First-principles data

| crystal | symmetry | functional | result |
|---|---|---|---|
| CaZr4N5 | I4/m | DFT-r2SCAN | compression modulus 232 GPa |
| ZrTiCu (1 1 0) | I4mm | DFT-r2SCAN | work function Φ 3.9 eV |
| Pd6Ag5Sb | Immm | DFT-r2SCAN | volume 16 Å3/atom |
| stannite Cu2CdSiTe4 | I-42m | DFT-HSE06 | volume 28 Å3/atom |
| AgCd2AlS4 (0 0 1) | I-42m | r2SCAN+rVV10 | surface energy σ 0.7 J/m² |
| Mg(ClO3)2·2H2O | P21/c | r2SCAN+rVV10 | volume 11 Å3/atom |
| Hf4Se (1 0 1) | I-42d | DFT-r2SCAN | work function Φ 3.7 eV |
| K2RuO4 | Pnma | DFT-r2SCAN | largest atom-resolved magnetic moment 0.79 μ_B; magnetization 0.00 T; energy of the lowest non-ferromagnetic order relative to the ferromagnetic state -5 meV per magnetic atom |